Calculated properties

crystal; symmetry; functional; result
monoclinic lithium magnesium gallium hydride LiMgGaH6; C2; r2SCAN; formation enthalpy -0.16 eV atom⁻¹
tetragonal Y3Bi4O8Cl5; P4mm; r²SCAN+rVV10; electron effective mass 0.49 m0
Cs2NbVBr6; P-3m1; r²SCAN+U; volume 32.8 Å³ per atom
Tl2ZrS3; P21/m; HSE06; calculated Eg 1.42 eV